Computed values

Compound & Symmetry & System & Method & Remark & Result & lab value \\
\hline
MnRh2Ga2Al2 (0001) surface & R-3m & - & DFT-r2SCAN & on (0001), next to Ga and Rh & barrier to splitting gaseous H2 in r2SCAN 0.53 eV; energy of H2's fragments side by side in r2SCAN -0.39 eV; transition-state energy for splitting H2 in r2SCAN 0.53 eV & - \\
Si5O4Se6 & C222_1 & - & DFT-r2SCAN & - & density 2.64 g/cm³; energy above competing phases 60 meV/atom; cohesive energy 4.79 eV/atom & - \\
NaMnZnIn14As16 & C2 & - & DFT-r2SCAN & - & density 5.42 g/cm³; energy above competing phases 47 meV/atom; cohesive energy 2.94 eV/atom; states at Fermi level 0.11 per eV per atom & - \\
YWO4 & Cmmm & - & harmonic phonons (r2SCAN+U, with PBEsol+U's Born charges) & - & most imaginary phonon (negative, or 0 if there is none) by r2SCAN+U -46 cm⁻¹; top of the phonon spectrum by r2SCAN+U 857 cm⁻¹ & - \\
Ba3SrC6 & Cm & N incorporated on the C sublattice (N_C) & a hydrogen-like model (on r2SCAN+rVV10's band mass) & a hydrogen-like estimate & defect's deepest level, from the nearer band edge 0.02 eV; dopant donor level below the conduction-band bottom 0.02 eV & - \\
vanadium(III) oxyhydroxide & I4/m & - & DFT-r2SCAN & - & density 3.37 g/cm³; cohesive energy 5.19 eV/atom & VO(OH) (montroseite, Pnma): density = 4 g/cm³ \\
Zn2SnSiN4 & Pna2_1 & Al incorporated on the Si sublattice (Al_Si) & the study of a defect (r2SCAN+rVV10, against HSE06's band edges, with one trapped carrier's self-interaction removed) & - & defect's formation energy in mid-gap, under the growth that favours it 0.67 eV & - \\
Heusler Rh2MnGe & - & - & DFT-r2SCAN & - & density 10.07 g/cm³; energy above competing phases -15 meV/atom; cohesive energy 5.08 eV/atom; states at Fermi level 0.28 per eV per atom & - \\
HfZr2O6 (31-1) surface & P2_1/c & - & DFT-r2SCAN & - & ionization energy 6.74 eV & - \\
InSi24Sb8 & P-3m1 & - & DFT-r2SCAN & - & shear modulus 20 GPa; Young's modulus 48 GPa & - \\
thallium indium disulfide (0001) surface & R-3m & - & DFT-r2SCAN & - & surface energy 0.17 J/m2 & - \\
Mn12Ge11SiO36 & P1 & - & DFT-HSE06 & - & density 4.78 g/cm³; energy above competing phases 2 meV/atom & - \\
TiCoGe (210) surface & F-43m & - & DFT-r2SCAN & - & work function 4.30 eV & - \\
Na2CuBeAl3Si2 & Imm2 & - & DFT-r2SCAN & - & bulk modulus 54 GPa & - \\
bismuth monoselenide & Cmcm & - & r2SCAN+D4 & - & net moment 0.00 μB/atom & - \\
Fe3Pt5Al & C2 & - & DFT-r2SCAN & - & bulk modulus 213 GPa & - \\